## CH<sub>2</sub>CCHC* → CHCCHC* + H* on Ir(111)
r²SCAN+rVV10//rev-vdW-DF2 results
remark: not checked against measurements
ΔE of reaction with adsorbates at infinite separation: 0.11 eV

## AB-type thermal ALD process for Ru on Ru(0001) (A = Ru(DMPD)2, B = NH<sub>3</sub>), doses: 10 Pa for 2 s then 100 Pa for 10 s, with 5 s purges, dmpd: 2,4-dimethylpentadienyl
a mean-field microkinetic model on optB88-vdW//rev-vdW-DF2 (worse than guessing on published processes) results
remark: this model missed its lab check; the model has no sink for the precursor's carbon, so any that stays limits growth; self-limited growth, with solid C favoured
net Ru loading per cycle at T = 400 °C: 0.72 atoms/nm²

## gas-phase reaction RhCp(CO)2 → RhCp(CO) + CO
a collision-limit estimate on r²SCAN-D4//PBE0-D3(BJ) results
remark: not checked against measurements; the program warned about an electronic state; a ground state's spin is unsure
log10 of the upper limit to the high-pressure-limit rate constant (s⁻¹) at 200 °C: -9.8
log10 of the upper limit to the high-pressure-limit rate constant (s⁻¹) at 300 °C: -5.0
log10 of the upper limit to the high-pressure-limit rate constant (s⁻¹) at 400 °C: -1.6

## Ir_3 cluster adsorbed on Pt(111), lowest-energy structure lying parallel to the surface
r²SCAN+rVV10 results
remark: the program warned about an electronic state
closest Ir···Ir contact within the cluster: 2.39 Å
shortest distance to a surface Pt atom: 2.49 Å
net Bader charge of the cluster: 0.16 e
total Hirshfeld spin moment of the cluster: 0.9 Bohr magnetons
adhesion energy of the cluster to the support, without cluster relaxation energy (positive = attractive): 10.19 eV

## amorphous-phase InGaZnO<sub>4</sub>, O atom (bonded to 1 In, 1 Ga and 2 Zn; 3.32 Å from the defect) at an O vacancy holding one H (charge +1; as H on metal; the missing O was bonded to 1 In and 3 Zn; nearest metals Zn at 1.9 Å, Zn at 2.0 Å, In at 2.0 Å, Zn at 2.8 Å and Zn at 3.3 Å)
r²SCAN results
remark: not checked against measurements; a learned potential made the glass; includes a lasting rearrangement of the glass; without the cell's charged background, about 0.2 eV higher per unit of positive charge; with the core hole its sign may differ
O 1s BE shift (initial state only) vs. mean O BE of the defect-free film: 0.21 eV
ΔE<sub>B</sub>(O 1s, initial state) with respect to the same site in the defect-free cell: 0.18 eV

## first transition state in the aqueous cleavage of the Sn-O bond of Sn(OH)3-OSn(OH)3 (a cluster model of SnO2) by HO2⁻ (keeping its O-O bond), 3 further explicit waters, etchant at 1 mol/L, a path on which the metal first binds the new group; at this point: Sn-O forms
ωB97M-V/SMD//B3LYP-D4 results
Wiberg index of the scissile Sn–O bond to the leaving group: 0.38
IAO-derived charge of the tin center: 1.95 e
IAO partial charge of the leaving oxygen atom: -0.85 e
WBI of the forming Sn–O bond: 0.05

## In-Ga-Zn oxide (amorphous, 2:1:1 metal atomic ratio), O atom (bonded to 4 In at 2.16 to 2.22 Å), melt-quench model no. 3, without defects
r²SCAN results
remark: such values missed their lab check; a learned potential made the glass
nuclear quadrupole coupling constant C_Q of ¹⁷O: -1.22 MHz
asymmetry parameter of the nuclear quadrupole interaction: 0.56

## isolated neutral Ne–Cl atom pair, lowest potential curve found, separated-atom asymptote set to zero
scalar-relativistic ωB97M-V results
remark: not checked against measurements
potential energy of interaction with the atoms 1.5 Å apart: 6.262 eV
potential energy of interaction with the atoms 1.6 Å apart: 4.331 eV
potential energy of interaction with the atoms 1.8 Å apart: 2.005 eV
potential energy of interaction with the atoms 2 Å apart: 0.897 eV
potential energy of interaction with the atoms 2.2 Å apart: 0.383 eV
potential energy of interaction with the atoms 2.4 Å apart: 0.151 eV

## diamond cubic elemental silicon (Fd-3m, no. 227), La interstitial, minimum-energy geometry along the jump path
GGA-PBEsol results
remark: the same calculation in r2SCAN missed its lab check
defect relaxation volume in charge state +3 at E<sub>F</sub> = E<sub>VBM</sub>: 37.0 Å³
relaxation volume ΔV<sub>rel</sub> of the +3 charge state, Fermi energy at the conduction band edge: 28.0 Å³

## thermal ALD, film: NbSi<sub>2</sub>, starting surface: NbSi<sub>2</sub>(10-12), Si-terminated, pulse sequence: NbF<sub>5</sub>, SiH<sub>2</sub>I<sub>2</sub>, doses: 10 Pa for 2 s then 100 Pa for 10 s, with 5 s purges
a mean-field microkinetic model on r²SCAN+rVV10//rev-vdW-DF2 (worse than guessing on published processes) results
remark: this model missed its lab check; depends on steps whose barriers are unknown; some by-products' volatility is assumed; saturation is unsure, as dense layers rebuild the surface; no growth of NbSi2, with solid Nb3I8 favoured; that may be false, as this functional puts deposition too far uphill
net Nb loading per cycle at T = 100 °C: 0.00 atoms/nm²
net Si loading per cycle at T = 100 °C: 0.00 atoms/nm²

## process SbCl<sub>2</sub>I(g) + e⁻ → SbCl<sub>2</sub>(g) + I⁺(g) + 2e⁻
PBE0-D3(BJ)//ωB97X-D3(BJ) results
remark: not checked against measurements
thermodynamic threshold (T = 0 K): 12.56 eV

## amorphous SiO2 with 4.1 OH per nm², reaction [C7H17NO2Si]H* + Hf(NMe2)4 → [C7H17NO2Si]Hf(NMe2)3* + HNMe2 (Hf(NMe2)4 = tetrakis(dimethylamido)hafnium) at a full inhibitor layer of (3-aminopropyl)triethoxysilane (bound by APTES + H* → SiC7H18NO2* + C2H6O; 1.4 per nm²), 1.45 nm² cell
r²SCAN+rVV10 results
remark: one patch of a glass that a learned potential made; the slab has a lower form
reacting H-N distance at the transition state (shorter of two): 1.29 Å
longer reacting H-N distance at the transition state: 1.30 Å
reacting Hf-N distance at the transition state (shorter of two): 2.29 Å
longer reacting Hf-N distance at the transition state: 2.31 Å

## Mg substituting for Ni at the Σ3 (112)[1-10] symmetric tilt grain boundary in CsCl-type NiAl, 1.24 solute atoms per nm²
RPBE results
remark: not checked against measurements
minimum E<sub>seg</sub> with respect to an equivalent bulk NiAl site (negative if bound): -0.43 eV

## Ba-doped polar orthorhombic HfO<sub>2</sub> (Pca2₁) with Ba on 3.12% of cation sites and charge-compensating vacancies on 1.56% of O sites, biaxially strained (+1%) (111) film, single Hf<sub>31</sub>BaO<sub>63</sub> SQS, coherent polarization reversal by exchange of the polar and nonpolar spacer layers
LDA results
remark: not checked against measurements
energy offset of the reversed-polarization state from the starting state, without dopant migration: 25.5 meV per formula unit
P<sub>s</sub> along c (ΔP/2): 50.8 μC/cm²

## In-Ga-Zn oxide (amorphous, 1:1:2 metal atomic ratio), In atom (bonded to 5 O; to 6 O without the defect; 3.85 Å from the defect) at an O vacancy holding one H (charge -1; as H on metal; the missing O was bonded to 1 In, 1 Ga and 2 Zn; nearest metals Zn at 1.9 Å, Zn at 1.9 Å, In at 2.5 Å, Ga at 2.9 Å and In at 3.4 Å)
r²SCAN results
remark: not checked against measurements; a learned potential made the glass; it may ionize in a larger cell; metals trap two of the electrons, and in HSE06 such forms are almost never as stable as charge +1; includes a lasting rearrangement of the glass; without the cell's charged background, about 0.2 eV higher per unit of positive charge; with the core hole its sign may differ
In 1s BE shift (initial state only) vs. mean In BE of the defect-free film: 0.10 eV
ΔE<sub>B</sub>(In 1s, initial state) with respect to the same site in the defect-free cell: 0.13 eV

## an isolated pair of neutral Br and Xe atoms, lowest electronic state found, relative to the separate atoms
scalar-relativistic CCSD(T) results
remark: not checked against measurements
potential energy of interaction with the atoms 2.4 Å apart: 1.582 eV
potential energy of interaction with the atoms 2.6 Å apart: 0.687 eV
potential energy of interaction with the atoms 2.8 Å apart: 0.273 eV
potential energy of interaction with the atoms 3 Å apart: 0.091 eV

## zinc-blende aluminium antimonide, Ni interstitial, charge state 0, 1×10²⁰ defects per cm³
PBEsol (partly with r²SCAN force constants) + T-matrix and Boltzmann transport results
remark: the same calculation in r2SCAN missed its lab check
average inverse phonon lifetime due to defects at 0.5 THz: 0.047 ns⁻¹
average inverse phonon lifetime due to defects at 1 THz: 1.6 ns⁻¹
average inverse phonon lifetime due to defects at 1.5 THz: 52 ns⁻¹
average inverse phonon lifetime due to defects at 2 THz: 66 ns⁻¹
average inverse phonon lifetime due to defects at 3 THz: 38 ns⁻¹

## HCO on Si-terminated hexagonal MoSi<sub>2</sub>(10-11)
rev-vdW-DF2 results
net atoms-in-molecules (AIM) charge of the adsorbate: -1.73 e
ΔWF on adsorption, 1.07 nm² per adsorbate: -0.15 eV
top harmonic vibrational frequency of the adsorbed species: 3011 cm^-1

## the gas-phase dissociative electron attachment e⁻ + Te(OEt)2 → Te(OEt) + OEt⁻
r²SCAN-D4//ωB97X-D3(BJ) results
remark: not checked against measurements
thermodynamic threshold (T = 0 K): 0.67 eV

## clean m-HfO<sub>2</sub>(-111), C atom (bonded to H, O and 2 C) of intact adsorbed iPrOH, at a coverage of 0.76/nm²
HSE06 ΔSCF on r²SCAN+rVV10 geometries results
remark: not checked against measurements
core-level C 1s binding-energy shift (relative to C bonded to H, O and 2 C in gaseous iPrOH): -0.32 eV

## orthorhombic Pca2_1 ZrO<sub>2</sub> doped with Ge on 6.25% of the cation sites, with uncompensated vacancies on 1.56% of the O sites, σ = 0, Zr<sub>30</sub>Ge<sub>2</sub>O<sub>63</sub> SQS (one configuration), homogeneous P reversal through Pbcm, O anions traversing the metal planes
LDA results
remark: not checked against measurements
energy barrier for polarization reversal: 127.4 meV per formula unit
energy offset of the reversed-polarization state from the starting state, without dopant migration: 4.1 meV per formula unit
P<sub>s</sub> along c (ΔP/2): 71.3 μC/cm²

## rock salt Al0.67Sc0.33N with Ge on 12.5% of the cation sites and compensating vacancies on 4.17% of the cation sites, stress-free, one quasi-random Al24Sc16Ge6N48 cell
HSE06 on r²SCAN+rVV10 geometries results
remark: the same calculation in r2SCAN+rVV10 missed its lab check
energy referenced to the wurtzite polymorph: 149.6 meV per formula unit

## rearranged form of amorphous Si3N4 with NH2 and NH, recoil ejection of Si from the surface, kick along the outward normal to the Si atom, which has 4 Si-N bonds to the surface and lies 3.29 Å below the highest atom, 1.16 nm² cell at 0 K
HSE06 on r²SCAN geometries results
remark: not checked against measurements; a learned potential made the glass
neutral Si removal energy at frozen geometry: 15.23 eV

## the Si adatom on Zr-terminated CuAl2-type Zr2Si(110), ideal cut, lowest-energy termination
RPBE results
remark: the same calculation in r2SCAN missed its lab check on pure metals' adatoms; this ideal face wouldn't be stable in equilibrium
activation energy for migration along [001]: 1.00 eV
migration barrier across [001]: 1.00 eV

## gaseous Zn(iPr), name: isopropylzinc
ωB97M-V//ωB97X-D3(BJ) results
Zn 4s weight in the excess-electron MO of the relaxed anion: 41 %
C 2p weight in the excess-electron MO of the relaxed anion: 29 %
C 2s weight in the excess-electron MO of the relaxed anion: 6 %
H 1s weight in the excess-electron MO of the relaxed anion: 4 %
fraction of the relaxed anion's excess-electron orbital outside the occupied free-atom shells: 18 %
RMS orbital radius of the additional electron in the relaxed negative ion: 2.5 Å

## hydroxylated α-Al2O3(0001), with 15.3 bridging OH per nm², Cl atom (in Cl4Mo; bonded to Mo; one of 4 alike) of the adsorbed product of the step O-H* + MoCl5 → O-MoCl4* + HCl, coverage 0.73 per nm²
HSE06 ΔSCF on r²SCAN+rVV10 geometries results
remark: not checked against measurements; the product may have lower forms
Cl 2p3/2 core-electron binding energy shift (ΔCEBE) relative to Cl bound to H in an isolated HCl molecule: -4.62 eV

## HF<sub>2</sub>⁻-mediated Si–O bond scission in [Si(OH)<sub>3</sub>–OB(OH)<sub>3</sub>]⁻ (borosilicate glass cluster model) in water, explicit solvation by 3 further H2O, 1 mol dm⁻³ etchant, by an associative mechanism
PBE0-D3(BJ)/SMD//B3LYP-D4 results
remark: this method missed its lab check; continuum solvation is poor at so high a charge
Δ‡G at 25 °C (greatest increase from the reactants or any preceding local minimum): 60.3 kJ mol⁻¹
log₁₀(k<sub>TST</sub>/s⁻¹) per bond (25 °C, [etchant] = 1 M): 2.2

## MoOBr<sub>2</sub>* → MoOBr* + Br* on Mo(110)
harmonic transition-state theory on RPBE//rev-vdW-DF2 results
log10 of the forward rate coefficient in s⁻¹ at 200 °C: 11.3
log10 of the forward rate coefficient in s⁻¹ at 300 °C: 11.4
log10 of the forward rate coefficient in s⁻¹ at 400 °C: 11.5
log10 of the reverse rate coefficient in s⁻¹ per surface site at 300 °C, for unit coverages of the reacting species: 4.3

## C on O's site in a stack of amorphous HfO2 between W(110) electrodes with 6.2 more O per nm², 1.0 Å from the electrode's outer plane at interface 1, at a site bonded to 1 Hf + 2 W, 8.8×10¹³ per cm²
LAK results
remark: one site in one model; another form of the defect shifts it differently; only its sign was checked against measurements
ΔΦ<sub>B</sub>,n (> 0 when the effective work function increases): -0.04 eV

## the gas-phase reaction Ge(OiPr)4 → Ge(OiPr)3 + OiPr
ωB97M-V//PBE0-D3(BJ) results
remark: not checked against measurements
bond dissociation enthalpy at 298 K: 391.3 kJ mol⁻¹
Gibbs free energy change of the reaction at 298 K and 1 bar: 327 kJ mol⁻¹
Gibbs free energy change of the reaction at 500 K and 1 bar: 281 kJ mol⁻¹
Gibbs free energy change of the reaction at 700 K and 1 bar: 235 kJ mol⁻¹

## a 2-atom Co cluster on bare TiN(111), ending in Ti, lowest form found, unreacted with the surface
r²SCAN+rVV10 results
remark: this method missed its lab check; the slab's magnetism may be an artefact; its magnetic state differs between methods
island binding energy per atom with respect to well-separated adatoms (> 0 if bound): 0.12 eV
single-atom removal energy, referenced to an isolated adatom on the surface: 0.23 eV
E<sub>bind</sub> per atom, free-atom reference (positive = stable): 4.29 eV

## α-gallium mononitride, Cd-on-Ga substitution, direction-averaged, q = -1, n<sub>def</sub> = 1e20 cm⁻³, carrier-phonon scattering not included
PBEsol (partly with r²SCAN force constants) + T-matrix and Boltzmann transport results
remark: the same calculation in r2SCAN missed its lab check on dopants that give free carriers; the defect's scattering is probably a little low
phonon thermal conductivity k<sub>ph</sub> at room temperature for a Casimir length of 20 nm: 16.4 W/m·K
phonon thermal conductivity k<sub>ph</sub> at room temperature for a Casimir length of 100 nm: 36.2 W/m·K
phonon thermal conductivity k<sub>ph</sub> at room temperature for a Casimir length of 1000 nm: 67.1 W/m·K